Crystal; Theory; Minimum adatom–Cu distance at the TS of the lowest-barrier hop [Å]; Adatom height at the transition state of the easiest hop, relative to the clean surface's outermost atom [Å]; net atomic charge from Bader analysis at the saddle of the easiest hop [e]; abs(μ_spin) on the adatom (Hirshfeld, easiest-hop saddle) [μ_B]
single Mn atom adsorbed on Cu(100); r²SCAN+rVV10; 2.40; 1.96; 0.52; 5.01